Simulation summary

When an isolated system of one neutral hafnium atom and one neutral mercury atom (lowest electronic state found, relative to the separate atoms) is calculated with scalar-relativistic PBE0 (remark: not checked against measurements), the pair potential V(r) at r = 1 Å is 314.1 eV. We ran scalar-relativistic r2SCAN on an isolated system of one neutral lutetium atom and one neutral tantalum atom (lowest electronic state found, relative to the separate atoms) (remark: not checked against measurements) and found that its pair potential V(r) at r = 0.9 Å is 429.0 eV and its pair potential V(r) at r = 1 Å is 253.1 eV. We ran scalar-relativistic Hartree-Fock on an isolated pair of neutral Lu and Pb atoms (lowest electronic state found, relative to the separate atoms) (remark: not checked against measurements; lacks spin-orbit coupling, which matters here) and found that its pair potential V(r) at r = 2 Å is 7.144 eV, its pair potential V(r) at r = 2.2 Å is 2.967 eV, its pair potential V(r) at r = 2.4 Å is 0.422 eV and its pair potential V(r) at r = 2.6 Å is -0.902 eV. When an isolated system of one neutral lanthanum atom and one neutral rhenium atom (lowest electronic state found, relative to the separate atoms) is calculated with scalar-relativistic Hartree-Fock (remark: not checked against measurements), the pair potential V(r) at r = 0.4 Å is 8857.0 eV, the pair potential V(r) at r = 0.45 Å is 6146.9 eV, the pair potential V(r) at r = 0.5 Å is 4421.4 eV, the pair potential V(r) at r = 0.6 Å is 2438.7 eV, the pair potential V(r) at r = 0.7 Å is 1402.5 eV and the pair potential V(r) at r = 0.8 Å is 837.2 eV. We ran scalar-relativistic r2SCAN on an isolated pair of neutral Os and Hg atoms (lowest electronic state found, relative to the separate atoms) (remark: not checked against measurements) and found that its pair potential V(r) at r = 0.45 Å is 7973.0 eV, its pair potential V(r) at r = 0.5 Å is 5539.9 eV, its pair potential V(r) at r = 0.6 Å is 2853.9 eV, its pair potential V(r) at r = 0.7 Å is 1587.4 eV, its pair potential V(r) at r = 0.8 Å is 921.4 eV and its pair potential V(r) at r = 0.9 Å is 552.0 eV.